Calculated properties

DD-r2SCANH predicts that MgAuF5 (space group P-1) has a calculated widest gap near the Fermi level of 7.695 eV and a calculated gap between filled and empty levels of 7.695 eV.
HSE06 predicts that a neutral Sn vacancy (site 1 of 2) in ordered Sn0.75Ge0.25O2 (space group #21) (36-atom cell) has a calculated widest gap near the Fermi level of 1.015 eV, a calculated gap between filled and empty levels of 0.616 eV, a net spin moment of the cell of 4 μB and a largest spin moment on one atom of 0.792 μB.
HSE06+D3(BJ) predicts that a Zn-on-Hg substitution in HHgOF (space group #19) (1 in 8) has a calculated widest gap near the Fermi level of 3.088 eV and a calculated gap between filled and empty levels of 3.088 eV.
r2SCANh gives a neutral O interstitial in KAgCO3 (space group Pcca) (24-atom cell) a calculated widest gap near the Fermi level of 1.377 eV, a calculated gap between filled and empty levels of 1.002 eV, a net spin moment of the cell of 2 μB and a largest spin moment on one atom of 0.804 μB.
OFR2 gives AgMoFr2Br6 (space group #225) a calculated widest gap near the Fermi level of 0.795 eV and a calculated gap between filled and empty levels of 0.795 eV.
HSE06 gives Zn3Hg2MgTe6 (space group #156) a calculated widest gap near the Fermi level of 1.135 eV and a calculated gap between filled and empty levels of 1.135 eV.
GW (G0W0 from r2SCAN) gives a neutral O interstitial in LiYS2 (space group I41/amd) (32-atom cell) a calculated widest gap near the Fermi level of 3.439 eV and a calculated gap between filled and empty levels of 3.439 eV.
HSE06+D3(BJ) gives S substituting for Se (next to 2 Pt and 1 Sn) in SnPtSe4 (space group C2/m) (1 in 24) a calculated widest gap near the Fermi level of 0.843 eV and a calculated gap between filled and empty levels of 0.843 eV.
HSE12s gives La2H2Cl3I (space group #156) a calculated widest gap near the Fermi level of 4.557 eV and a calculated gap between filled and empty levels of 4.557 eV.
HSE06 predicts that a neutral Ge self-interstitial in Sr2GeO4 (strontium orthogermanate) (space group #139) (35-atom cell) has a calculated widest gap near the Fermi level of 2.541 eV and a calculated gap between filled and empty levels of 2.541 eV.
MVS gives TiSn3S7Se (space group R3m) a calculated widest gap near the Fermi level of 1.007 eV and a calculated gap between filled and empty levels of 1.007 eV.
BLYP gives Al7P6As (space group #44) a calculated widest gap near the Fermi level of 1.655 eV and a calculated gap between filled and empty levels of 1.655 eV.